We ran PET-OMat-S (machine-learned potential) on Np2Te5 (P42/nmc) (+1.5% uniaxial strain along [110]) and found that its energy relative to the unstrained cell is 0.916 meV/atom and its uniaxial stress, positive in tension is 0.667 GPa.
We ran r2SCAN meta-GGA on Ag2CaBaAs2 (P-3m1) (+1.5% uniaxial strain along [11-20], other dimensions held) and found that its energy relative to the unstrained cell is 2.073 meV/atom and its uniaxial stress, positive in tension is 1.851 GPa.